First-principles data

Within r²SCAN+rVV10, P21/c-Hf₀.₅Zr₀.₅O₂ (polar-phase (001) in-plane lattice, ε_∥ = -3%, this phase in its lowest-energy epitaxial orientation, single quasirandom Hf₁₆Zr₁₆O₆₄ supercell) is found to have an average transverse effective charge Z*_T of Hf of 5.20 e, an average transverse effective charge Z*_T of Zr of 5.28 e and an average transverse effective charge Z*_T of O of -2.62 e. polar orthorhombic (Pca21) HfO2 ((111) film at 0% biaxial strain) was studied in r²SCAN+rVV10, where its average transverse effective charge Z*_T of Hf equals 5.20 e and its average transverse effective charge Z*_T of O equals -2.60 e. polar Pca2₁ Hf₀.₅Zr₀.₅O₂ with anion-site N at 3.12% and charge-compensating O vacancies at 1.56% of the O sites (fully relaxed, single Hf₁₆Zr₁₆O₆₁N₂ SQS) was studied in r²SCAN+rVV10, where its average transverse effective charge Z*_T of Hf equals 5.21 e, its average transverse effective charge Z*_T of Zr equals 5.28 e, its average transverse effective charge Z*_T of O equals -2.65 e and its average transverse effective charge Z*_T of N equals -3.11 e.